First-principles data

compound; space group; method; volume [Å³ per atom]
BaRbS₄Ta; Pnma, #62; DFT (r2SCAN); 30.0
AlIrMg₂; F-43m, #216; DFT (r2SCAN); 15.6